{"compound": "Pd3AgCu2", "space_group": "P-3m1", "system": "neutral missing Pd atom (V_Pd) (next to 3 Ag, 3 Cu and 6 Pd), 54-atom cell", "method": "r²SCAN", "mean outward shift of the defect site's first shell of neighbours [Å]": -0.043, "largest shift of a host atom [Å]": 0.078}
{"compound": "inverse spinel nickel aluminate", "space_group": "Imma", "system": "neutral missing O atom (V_O) (next to 2 Al and 2 Ni), 28-atom cell", "method": "r²SCAN", "mean outward shift of the defect site's first shell of neighbours [Å]": -0.095, "largest shift of a host atom [Å]": 0.170}